{"compound": "NaLi2LaBi2", "space_group": "P-3m1, no. 164", "method": "optB86b-vdW", "lowest zone-center optical phonon frequency (negative if imaginary) [cm-1]": 65.98}
{"compound": "La4Cd4SiGe3", "space_group": "C2, no. 5", "method": "PET-MAD-S 1.6 (machine-learned potential)", "lowest zone-center optical phonon frequency (negative if imaginary) [cm-1]": 30.04}
{"compound": "CuSnSb", "space_group": "P3m1, no. 156", "method": "SevenNet-l3i5 (machine-learned potential)", "remark": "doubtful: it relaxed to a cell whose proportions differ from the given one's by over 8%", "lowest zone-center optical phonon frequency (negative if imaginary) [cm-1]": 75.56}
{"compound": "PbLaAlS4", "space_group": "P2_1/m, no. 11", "method": "PET-MAD-S 1.6 (machine-learned potential)", "lowest zone-center optical phonon frequency (negative if imaginary) [cm-1]": -58.95}
{"compound": "TiV3Cr8", "space_group": "P-4m2, no. 115", "method": "PET-OMat-S (machine-learned potential)", "lowest zone-center optical phonon frequency (negative if imaginary) [cm-1]": 161.6}
{"compound": "Rb3CrTe4", "space_group": "I-43m, no. 217", "method": "SevenNet-l3i5 (machine-learned potential)", "lowest zone-center optical phonon frequency (negative if imaginary) [cm-1]": 12.47}
{"compound": "Na2Zn2AsP", "space_group": "P-4m2, no. 115", "method": "PET-OMAD-S (machine-learned potential)", "lowest zone-center optical phonon frequency (negative if imaginary) [cm-1]": 61.05}
{"compound": "Y2Zn2Pb", "space_group": "P4/mbm", "method": "DFT-PBEsol", "lowest zone-center optical phonon frequency (negative if imaginary) [cm-1]": 52.79}
{"compound": "La2LuScO6", "space_group": "P-6m2, no. 187", "method": "SevenNet-0 (machine-learned potential)", "lowest zone-center optical phonon frequency (negative if imaginary) [cm-1]": 78.92}
{"compound": "pentacene", "space_group": "P-1, no. 2", "system": "at 0.5 GPa", "method": "rVV10", "lowest zone-center optical phonon frequency (negative if imaginary) [cm-1]": 45.08}
{"compound": "SrMnAlIn2", "space_group": "P4/mmm", "method": "PET-OMat-S (machine-learned potential)", "remark": "not the ground state", "lowest zone-center optical phonon frequency (negative if imaginary) [cm-1]": 60.89}
{"compound": "Gd3Se2F4", "space_group": "I4/mmm", "method": "DFT-PBEsol", "lowest zone-center optical phonon frequency (negative if imaginary) [cm-1]": 42.22}
{"compound": "C4H6N2Te2Ge", "space_group": "Pmmn, no. 59", "system": "at 4 GPa", "method": "r2SCAN+D3(BJ)", "lowest zone-center optical phonon frequency (negative if imaginary) [cm-1]": 33.20}
{"compound": "V2Se5", "space_group": "Pmmn, no. 59", "method": "rVV10", "lowest zone-center optical phonon frequency (negative if imaginary) [cm-1]": -61.48}
{"compound": "C4H4O2", "space_group": "P-1, no. 2", "system": "at 1 GPa", "method": "r2SCAN+D3(BJ)", "lowest zone-center optical phonon frequency (negative if imaginary) [cm-1]": 78.15}
{"compound": "Mg2PbF6", "space_group": "P-31m, no. 162", "method": "DFT-PBEsol", "lowest zone-center optical phonon frequency (negative if imaginary) [cm-1]": 83.93}
{"compound": "W3Cu2Al4", "space_group": "C2/m", "method": "EAM (force field)", "lowest zone-center optical phonon frequency (negative if imaginary) [cm-1]": 40.07}
{"compound": "TeAsI", "space_group": "P3m1, no. 156", "method": "PET-MAD-S 1.6+D3(BJ) (machine-learned potential)", "lowest zone-center optical phonon frequency (negative if imaginary) [cm-1]": 68.37}
{"compound": "In5As2Sb3", "space_group": "R3m, no. 160", "method": "PET-MAD-S 1.6 (machine-learned potential)", "lowest zone-center optical phonon frequency (negative if imaginary) [cm-1]": 26.52}
{"compound": "NdAuAl", "space_group": "P-62m, no. 189", "method": "PET-OMat-S (machine-learned potential)", "lowest zone-center optical phonon frequency (negative if imaginary) [cm-1]": 53.86}
{"compound": "MgAg2MoSe4", "space_group": "I-4, no. 82", "method": "PET-OMat-S (machine-learned potential)", "remark": "not the ground state", "lowest zone-center optical phonon frequency (negative if imaginary) [cm-1]": 37.23}
{"compound": "hexagonal rhodium monoboride", "method": "MACE-MPA-0 (machine-learned potential)", "lowest zone-center optical phonon frequency (negative if imaginary) [cm-1]": 170.1}
{"compound": "W2MoGe2Si4", "space_group": "Fmm2, no. 42", "method": "PET-OMat-S (machine-learned potential)", "lowest zone-center optical phonon frequency (negative if imaginary) [cm-1]": 116.7}
{"compound": "KrF3", "space_group": "P2_1/c, no. 14", "method": "rVV10", "lowest zone-center optical phonon frequency (negative if imaginary) [cm-1]": 32.61}
{"compound": "MgAg4P2", "space_group": "P4_2/mnm, no. 136", "method": "MACE-MPA-0 (machine-learned potential)", "lowest zone-center optical phonon frequency (negative if imaginary) [cm-1]": -78.31}
{"compound": "Sc5Ir4Ga", "space_group": "P4/mmm, no. 123", "method": "PET-OMat-S (machine-learned potential)", "lowest zone-center optical phonon frequency (negative if imaginary) [cm-1]": 54.46}
{"compound": "Co4NiAl3", "space_group": "P4mm, no. 99", "method": "EAM (force field)", "remark": "doubtful: it relaxed to a cell whose proportions differ from the given one's by over 8%", "lowest zone-center optical phonon frequency (negative if imaginary) [cm-1]": 119.5}
{"compound": "MnIrCoGe", "space_group": "F-43m", "method": "HSE12s", "lowest zone-center optical phonon frequency (negative if imaginary) [cm-1]": 164.5}
{"compound": "Pt5Pd7", "space_group": "Cm, no. 8", "method": "EAM (force field)", "lowest zone-center optical phonon frequency (negative if imaginary) [cm-1]": 82.45}
{"compound": "InAlAs2", "space_group": "P3m1, no. 156", "system": "(11-20) biaxial strain, ε∥ = -3%, ε⊥ = 0", "method": "hybrid DFT (HSE06)", "lowest zone-center optical phonon frequency (negative if imaginary) [cm-1]": 48.85}
{"compound": "Mn4PdFe", "space_group": "Amm2, no. 38", "method": "MACE-MPA-0 (machine-learned potential)", "lowest zone-center optical phonon frequency (negative if imaginary) [cm-1]": 79.10}
{"compound": "RbKLi2Cd2Te4", "space_group": "C222, no. 21", "method": "MACE-MPA-0 (machine-learned potential)", "lowest zone-center optical phonon frequency (negative if imaginary) [cm-1]": 28.33}